Simulation summary

formula; space group; theory; Poisson's coefficient ν; incompressibility K [GPa]; universal anisotropy index A^U
Sr3Pd2Ga9; Immm; r²SCAN; 0.19; 46.9; 0.76